First-principles data

A Sb-on-W substitution in monoclinic NiWO4 (25% Sb) was studied in vdW-DF-C09 (remark: not the ground state), where its calculated ε(lowest unoccupied) − ε(highest occupied) equals 0.000 eV.